formula  space group  system  method  density of states within about 0.2 eV of the Fermi level [states/eV per atom]  energy relative to the unstrained cell [meV/atom]  uniaxial stress, positive in tension [GPa]
Ta$_{3}$W$_{3}$Mo$_{2}$  #71  +2.4% strain applied along the [001] axis  DFT-r2SCAN  0.487  8.506  6.580